WC predicts that Pt₄VSi₃ [Pm] (remark: doubtful: it relaxed to a cell whose proportions differ from the given one's by over 8%) has a density of states within about 0.2 eV of the Fermi level of 0.542 states/eV per atom, a spin polarisation near the Fermi level of 31.26 % and a largest spin moment on one atom of 1.648 μB. SevenNet-0 (machine-learned potential) gives LuRu₃C [Pm3̄m] (under biaxial strain of +2.4% in the (110) plane, other dimensions fixed) an energy relative to the unstrained cell of 22.48 meV/atom and a mean in-plane stress, positive in tension of 10.04 GPa. rev-vdW-DF2 gives SnSiC2 [P-6m2] (remark: without LO-TO splitting) a top optical phonon of 885 cm-1. PBE+U predicts that Eu₄NiGa₁₂ [Im3̄m] has a lattice constant a of 8.860 Å.